DFT results

Q: What does r2SCAN give for cubic Fe2VAl (F-43m)?
A: The mass density is 6.13 g cm⁻³, the energy above the convex hull of competing phases is 134 meV per atom, the E_coh is 4.53 eV atom⁻¹ and the total density of states (TDOS) at E_F is 0.77 per eV per atom.